First-principles data

Crystal  Symmetry  Case  Functional  Remark  Result
AlNTi2  No. 194  Fe_{Ti} center  r2SCAN  -  Bader charge on Fe 0.15 e; magnetic moment on the Fe atom 2.81 μB; relaxation volume ΔV_rel -2.8 Å^3; d_min(Fe-N) 2.15 Å; d_min(Fe-Al) 2.71 Å
4H-silicon carbide  -  (H_{i}–As_{Si}) defect complex, Si site with quasi-cubic stacking, spin magnetic moments of 0 μB in the +2 charge state and 1 μB in the +1 charge state, with the +2 state in a metastable atomic configuration  HISS  one charge is never the lowest (negative U); the pair isn't bound at some charges; this method missed its lab check  (+/2+) defect level above the top of the valence band 2.05 eV; (+/2+) defect level below the bottom of the conduction band 1.63 eV
Ni atom inserted into amorphous Si2N2O  -  charge state -1, averaged over the lowest-energy site in each cell  r2SCAN  a learned potential made the glass; the guest binds to a flaw of the glass in some cells  Bader charge of Ni 0.31 e; total magnetic moment 1 μB
adsorbate-free Pt(111) surface  -  ordered monolayer of the carboxylic acid C13H23F3O2 (R-COOH → RCOO* + ½ H2, R = 12,12,12-trifluorododecyl)  r²SCAN+rVV10 on rev-vdW-DF2 geometries  not checked against measurements; a small difference, which magnifies errors  differential reaction energy per molecule from 3.75 to 4.28 molecules/nm² (negative = favorable) -1.6 eV; differential reaction energy per molecule from 4.28 to 5.00 molecules/nm² (negative = favorable) -1.1 eV
SiO2  P41212  α-cristobalite structure, in shear on (001) along [010], other stresses relaxed  r2SCAN  -  elastic strain energy per atom at a shear strain of 6.1% 12.3 meV per atom; elastic strain energy per atom at a shear strain of 6.6% 14.0 meV per atom
bare monoclinic ZrO2(-111)  -  one impact of a neutral 25 eV Ar atom, incident along the normal, on a line that passes 0.79 Å from O 1.2 Å below the top and 1.61 Å from Zr 1.2 Å below the top, slab at 0 K, at the moment of the greatest force on the projectile  r²SCAN+rVV10 on r²SCAN geometries  not checked against measurements; one trajectory, not a mean  potential energy relative to the slab at rest and the projectile at infinity 11.80 eV
rhodium at the (10-12)[1-210] symmetric tilt grain boundary in hcp ruthenium  -  lowest-energy site, one solute atom per 0.69 nm²  r2SCAN  -  shortest Rh-Ru distance from the solute 2.58 Å; Bader charge of solute Rh -0.20 e; Rh solute Voronoi volume 14.9 Å^3
polar orthorhombic (Pca21) HfO2 with Y on 12.5% of the cation sites and compensating vacancies on 3.12% of the O sites, with the dopants filling adjacent cation planes in turn, normal to the polar phase's b axis  -  stress-free, Hf28Y4O62 cell  HSE06  not checked against measurements  ε_∞ (mean) 4.29
In-Ga-Zn oxide (amorphous, 3:1:2 metal atomic ratio)  -  O atom (neighbours Zn at 1.98 Å (which has 4 O), Zn at 1.99 Å (5 O), In at 2.12 Å (6 O), In at 2.26 Å (5 O)), pristine, quenched model 6, 1 eV broadening, energies calibrated against the measured ZnO peak  r²SCAN with a full core hole  such values missed their lab check; a learned potential made the glass  leading-edge position of the O K-edge XAS at σ_abs = 0.25 Mb 531.88 eV; O K-edge XAS centroid (528–548 eV) 538.35 eV; photon energy of the 1st of 3 absorption maxima at the oxygen K edge 535.3 eV; O K-edge photoabsorption peak location (no. 2 of 3) 537.6 eV; O K-edge absorption peak energy (3rd of 3 peaks) 543.4 eV
gaseous SiCl(NHMe)  -  name: chloro(methylamido)silicon  binary-encounter-Bethe (BEB) theory on Hartree-Fock orbitals with an ωB97M-V threshold  this method missed its lab check  maximum total ionisation cross section by electron impact 11.3 Å²
amorphous In-Ga-Zn oxide (In:Ga:Zn = 1:3:6)  -  Zn atom (bonded to 4 O; 2.34 Å from the defect) at interstitial H (charge +1; as a hydroxyl; nearest metals Zn at 2.3 Å, Zn at 2.4 Å, Zn at 2.5 Å, Zn at 2.6 Å and In at 2.8 Å)  r2SCAN  such values missed their lab check; a learned potential made the glass; includes a lasting rearrangement of the glass  nuclear quadrupole coupling constant C_Q of ⁶⁷Zn 18.5 MHz; EFG tensor asymmetry 0.79
wurtzite AlN  P63mc  Sb on N's site, charge +3, spin 3/2, about C3v symmetry, nucleus: Sb with 4 Al at 2.54 to 2.55 Å, part of the defect and with the most spin  HSE06  the ground state is unsure; the isotropic part lacks core polarization  smallest-magnitude principal value of the ¹²¹Sb hyperfine tensor 17.9 MHz; antimony-121 hyperfine interaction tensor eigenvalue of second-largest magnitude 44.0 MHz; antimony-121 hyperfine interaction principal value of greatest magnitude 44.0 MHz